Task: estimate the rev-vdW-DF2//r2SCAN+rVV10 result for the reaction O(surface) + 2 HF(g) → 2 F(surface) + H2O(g) on reconstructed, fluorinated β-Ga$_{2}$O$_{3}$(010) surface with both terminal and bridging F, in which 0.7 O per nm² have each been replaced by 2 F (1.37 nm² slab cell) (remark: not checked against measurements; a rebuilt layer, which a real surface needn't reach).
Answer: mean ΔE$_{rxn}$ from zero up to this coverage -0.69 eV

Q: What does r2SCAN+rVV10 give for the reaction Cl(g) → Cl(surface) on Cl-passivated Ge(111) slab, one Cl per top Ge atom, with 1.6 Cl per square nanometre adsorbed on it (1.25 nm² slab cell) (remark: this method missed its lab check on metals; a rebuilt layer, which a real surface needn't reach)?
A: The mean ΔE$_{rxn}$ from zero up to this coverage is -1.89 eV.

Q: What does rev-vdW-DF2//r2SCAN+rVV10 give for the reaction NH3(g) → N(surface) + 3/2 H2(g) on N-adsorbed Al(100) (θ = 12.6 N/nm², initially adsorbate-free surface) (1.27 nm² slab cell) (remark: r2SCAN+rVV10 missed its lab check; a rebuilt layer, which a real surface needn't reach)?
A: The mean ΔE$_{rxn}$ from zero up to this coverage is -1.34 eV.

Task: estimate the HSE06//r2SCAN+rVV10 result for the reaction N(surface) + 3 HBr(g) → 3 Br(surface) + NH3(g) on (10-10) face of beta-Si$_{3}$N$_{4}$, initially unpassivated, after 0.8 N per square nanometer are each substituted with 3 Br (1.32 nm² slab cell) (remark: not checked against measurements; a rebuilt layer, which a real surface needn't reach).
Answer: mean ΔE$_{rxn}$ from zero up to this coverage -6.98 eV

Q: What does RPBE//r2SCAN+rVV10 give for the reaction HF(g) → F(surface) + 1/2 H2(g) on initially bare W(100), after adsorbing 2.5 F per nm² (0.80 nm² cell) (remark: r2SCAN+rVV10 missed its lab check; r2SCAN+rVV10's magnetism here may be an artefact)?
A: The mean ΔE$_{rxn}$ from zero up to this coverage is -1.63 eV.

Task: estimate the RPBE//r2SCAN+rVV10 result for the reaction 1/2 S2(g) → S(surface) on S-adsorbed Mo(211) (θ = 6.2 S/nm², initially adsorbate-free surface) (0.97 nm² slab cell) (remark: r2SCAN+rVV10 missed its lab check; r2SCAN+rVV10's magnetism here may be an artefact).
Answer: mean ΔE$_{rxn}$ from zero up to this coverage -2.97 eV and avg. reaction energy, initial coverage 4.1 nm⁻², final coverage as stated -2.71 eV

Q: What does rev-vdW-DF2//r2SCAN+rVV10 give for the reaction O(surface) + Br2(g) → 2 Br(surface) + 1/2 O2(g) on initially clean α-Al$_{2}$O$_{3}$(1-102) surface with 4.1 O atoms per nm² each replaced by 2 Br (1.22 nm² slab cell) (remark: not checked against measurements; a rebuilt layer, which a real surface needn't reach)?
A: The mean ΔE$_{rxn}$ from zero up to this coverage is 0.63 eV.

Task: estimate the RPBE//r2SCAN+rVV10 result for the reaction F(g) → F(surface) on F-adsorbed Ag(100) (θ = 6.0 F/nm², initially adsorbate-free surface) (1.33 nm² slab cell) (remark: r2SCAN+rVV10 missed its lab check).
Answer: mean ΔE$_{rxn}$ from zero up to this coverage -3.26 eV

Task: estimate the RPBE//r2SCAN+rVV10 result for the reaction HBr(g) → Br(surface) + 1/2 H2(g) on initially bare GaAs(110), after adsorbing 5.9 Br per nm² (1.35 nm² cell) (remark: r2SCAN+rVV10 missed its lab check on metals; a rebuilt layer, which a real surface needn't reach).
Answer: mean ΔE$_{rxn}$ from zero up to this coverage -0.73 eV

Task: estimate the RPBE//r2SCAN+rVV10 result for the reaction O(surface) + 2 HF(g) → 2 F(surface) + H2O(g) on m-WO$_{3}$(001), clean before modification, with 2.8 O nm⁻² converted to 2 F each (1.08 nm² slab cell) (remark: not checked against measurements).
Answer: mean ΔE$_{rxn}$ from zero up to this coverage -0.17 eV and avg. reaction energy, initial coverage 1.8 nm⁻², final coverage as stated -0.31 eV

Task: estimate the r2SCAN+rVV10 result for the reaction S(g) → S(surface) on TiN(100) surface carrying 11.2 adsorbed sulfur atoms per nm², with no adsorbates beforehand (0.71 nm² slab cell) (remark: not checked against measurements; a rebuilt layer, which a real surface needn't reach).
Answer: mean ΔE$_{rxn}$ from zero up to this coverage -3.67 eV

Task: estimate the rev-vdW-DF2//r2SCAN+rVV10 result for the reaction O(surface) + 2 HF(g) → 2 F(surface) + H2O(g) on initially bare rutile GeO2(110), after replacing 1.9 O per nm² by 2 F each (1.07 nm² cell) (remark: not checked against measurements; sensitive to the slab's thickness).
Answer: mean ΔE$_{rxn}$ from zero up to this coverage -1.34 eV and avg. reaction energy, initial coverage 0.9 nm⁻², final coverage as stated -1.34 eV

Q: What does rev-vdW-DF2//r2SCAN+rVV10 give for the reaction HF(g) → HF(surface, split or whole) on rearranged amorphous SiO$_{2}$ surface with free OH at an adsorbed HF coverage of 2.8 nm⁻² (1.45 nm² slab cell) (remark: not checked against measurements; a rebuilt layer, which a real surface needn't reach; its edge-sharing tetrahedra may be unusually reactive; one patch of a glass that a learned potential made)?
A: The avg. reaction energy, initial coverage 1.4 nm⁻², final coverage as stated is -1.09 eV.

Task: estimate the r2SCAN+rVV10 result for the reaction S(g) → S(surface) on S-adsorbed Nb(110) (θ = 13.0 S/nm², initially adsorbate-free surface) (0.92 nm² slab cell) (remark: this method missed its lab check; a rebuilt layer, which a real surface needn't reach).
Answer: mean ΔE$_{rxn}$ from zero up to this coverage -5.97 eV

Task: estimate the r2SCAN+rVV10 result for the reaction OH(surface) + 1/2 Cl2(g) → Cl(surface) + 1/2 O2(g) + 1/2 H2(g) on reconstructed SrO-terminated tetragonal SrTiO$_{3}$(001) after hydroxylation, with bridging OH on two Sr and lattice OH, in which 0.8 OH per nm² have been replaced by Cl (1.21 nm² slab cell) (remark: not checked against measurements).
Answer: mean ΔE$_{rxn}$ from zero up to this coverage 0.40 eV

Q: What does rev-vdW-DF2//r2SCAN+rVV10 give for the reaction 1/2 I2(g) → I(surface) on I-adsorbed Rh(111) (θ = 8.0 I/nm², initially adsorbate-free surface) (0.75 nm² slab cell) (remark: r2SCAN+rVV10 missed its lab check; r2SCAN+rVV10's magnetism here may be an artefact)?
A: The mean ΔE$_{rxn}$ from zero up to this coverage is -1.44 eV and the avg. reaction energy, initial coverage 5.4 nm⁻², final coverage as stated is 0.00 eV.

Task: estimate the rev-vdW-DF2//r2SCAN+rVV10 result for the reaction Cl(g) → Cl(surface) on Cl-adsorbed Pd(100) (θ = 9.9 Cl/nm², initially adsorbate-free surface) (1.21 nm² slab cell) (remark: r2SCAN+rVV10 missed its lab check; its electronic state is in doubt; r2SCAN+rVV10's magnetism here may be an artefact).
Answer: mean ΔE$_{rxn}$ from zero up to this coverage -2.81 eV

Q: What does rev-vdW-DF2//r2SCAN+rVV10 give for the reaction NH2(surface) + HBr(g) → Br(surface) + NH3(g) on (10-10) surface of AlN, capped with one NH$_{2}$ per top-layer Al and one H per top-layer N, in which 1.1 NH$_{2}$ per nm² have been replaced by Br (0.93 nm² slab cell) (remark: not checked against measurements)?
A: The mean ΔE$_{rxn}$ from zero up to this coverage is -0.90 eV.

Task: estimate the HSE06//r2SCAN+rVV10 result for the reaction H(surface) + 1/2 Cl2(g) → Cl(surface) + 1/2 H2(g) on diamond(111), with one H on each top C atom, after replacing 1.1 H per nm² by Cl (0.88 nm² slab cell) (remark: r2SCAN+rVV10 missed its lab check on metals).
Answer: mean ΔE$_{rxn}$ from zero up to this coverage -0.08 eV

Task: estimate the RPBE//r2SCAN+rVV10 result for the reaction 1/2 H2(g) → H(surface) on H/4H-SiC(11-20) at 1.9 H per nm², starting from the bare surface (1.07 nm² slab cell) (remark: r2SCAN+rVV10 missed its lab check on metals).
Answer: mean ΔE$_{rxn}$ from zero up to this coverage -1.09 eV

Task: estimate the rev-vdW-DF2//r2SCAN+rVV10 result for the reaction H(surface) + 1/2 I2(g) → I(surface) + 1/2 H2(g) on Si(110), H-capped at every top Si atom, with I in place of 7.2 H per nm² (1.25 nm² slab cell) (remark: r2SCAN+rVV10 missed its lab check on metals; a rebuilt layer, which a real surface needn't reach).
Answer: mean ΔE$_{rxn}$ from zero up to this coverage -0.66 eV

Q: What does rev-vdW-DF2//r2SCAN+rVV10 give for the reaction O(g) → O(surface) on O-adsorbed Au(111) (θ = 13.7 O/nm², initially adsorbate-free surface) (0.87 nm² slab cell) (remark: r2SCAN+rVV10 missed its lab check; a rebuilt layer, which a real surface needn't reach)?
A: The mean ΔE$_{rxn}$ from zero up to this coverage is -3.21 eV.

Q: What does HSE06//r2SCAN+rVV10 give for the reaction HCl(g) → HCl(surface, split or whole) on previously adsorbate-free (100) face of MgO loaded with 11.4 HCl per square nanometer (1.41 nm² slab cell) (remark: not checked against measurements; a rebuilt layer, which a real surface needn't reach)?
A: The avg. reaction energy, initial coverage 8.5 nm⁻², final coverage as stated is -0.65 eV.

Q: What does RPA@PBEsol//r2SCAN+rVV10 give for the reaction 1/2 Cl2(g) → Cl(surface) on GaN(10-10) surface carrying 6.1 adsorbed chlorine atoms per nm², with no adsorbates beforehand (0.99 nm² slab cell) (remark: not checked against measurements; a rebuilt layer, which a real surface needn't reach)?
A: The mean ΔE$_{rxn}$ from zero up to this coverage is -1.41 eV.

Task: estimate the rev-vdW-DF2//r2SCAN+rVV10 result for the reaction HI(g) → I(surface) + 1/2 H2(g) on InP(110) surface carrying 5.4 adsorbed iodine atoms per nm², with no adsorbates beforehand (1.47 nm² slab cell) (remark: r2SCAN+rVV10 missed its lab check on metals; a rebuilt layer, which a real surface needn't reach).
Answer: mean ΔE$_{rxn}$ from zero up to this coverage -1.26 eV

Q: What does RPBE//r2SCAN+rVV10 give for the reaction O(g) → O(surface) on O-adsorbed NiSi(010) (7.1 atoms/nm² on the bare surface, Pnma setting with b shortest) (1.13 nm² slab cell) (remark: not checked against measurements; a rebuilt layer, which a real surface needn't reach; the starting surface has a lower form)?
A: The mean ΔE$_{rxn}$ from zero up to this coverage is -6.22 eV.

Task: estimate the RPBE//r2SCAN+rVV10 result for the reaction O(surface) + 1/2 S2(g) → S(surface) + 1/2 O2(g) on S-substituted bixbyite Y$_{2}$O$_{3}$(111) (1.5 O per nm² replaced by S, starting from the bare surface) (1.94 nm² slab cell) (remark: not checked against measurements).
Answer: mean ΔE$_{rxn}$ from zero up to this coverage 1.52 eV

Q: What does r2SCAN+rVV10 give for the reaction 1/2 H2(g) → H(surface) on monolayer MoS$_{2}$ + 8.6 H/nm² adsorbed (1.40 nm² slab cell) (remark: not checked against measurements; a rebuilt layer, which a real surface needn't reach)?
A: The mean ΔE$_{rxn}$ from zero up to this coverage is 0.89 eV and the avg. reaction energy, initial coverage 5.7 nm⁻², final coverage as stated is 0.55 eV.

Task: estimate the r2SCAN+rVV10 result for the reaction S(g) → S(surface) on S-adsorbed Ru(10-10) (θ = 8.7 S/nm², initially adsorbate-free surface) (0.92 nm² slab cell) (remark: this method missed its lab check; r2SCAN+rVV10's magnetism here may be an artefact).
Answer: mean ΔE$_{rxn}$ from zero up to this coverage -5.87 eV

Q: What does r2SCAN+rVV10 give for the reaction H(g) → H(surface) on initially bare Si$_{0.5}$Ge$_{0.5}$(100)-p(2×2) with buckled dimers after adsorption of 3.3 H per nm² (1.23 nm² slab cell) (remark: this method missed its lab check on metals; one random arrangement of the alloy)?
A: The mean ΔE$_{rxn}$ from zero up to this coverage is -3.16 eV.

Task: estimate the rev-vdW-DF2//r2SCAN+rVV10 result for the reaction O(surface) + Br2(g) → 2 Br(surface) + 1/2 O2(g) on structurally rearranged, initially clean (001) face of monoclinic ZrO$_{2}$ with 5.6 oxygen atoms per square nanometer each replaced by 2 Br (1.07 nm² slab cell) (remark: not checked against measurements; a rebuilt layer, which a real surface needn't reach).
Answer: mean ΔE$_{rxn}$ from zero up to this coverage 0.45 eV

Task: estimate the RPBE//r2SCAN+rVV10 result for the reaction F(g) → F(surface) on Ir(111) precovered with 0.25 ML O at fcc hollow sites in a (2×2) arrangement, plus 23.6 adsorbed F per nm² (1.02 nm² slab cell) (remark: r2SCAN+rVV10 missed its lab check; a rebuilt layer, which a real surface needn't reach).
Answer: mean ΔE$_{rxn}$ from zero up to this coverage -2.64 eV